MoSrO₄ in P2₁/c, No. 14, fluorine incorporated on the oxygen sublattice, Wyckoff 4e, x = 0.34, y = 0.6, z = 0.01 | hybrid DFT (HSE06) | donor level (+/0) above Ev 4.02 eV | donor level (+/0) below Ec 1.72 eV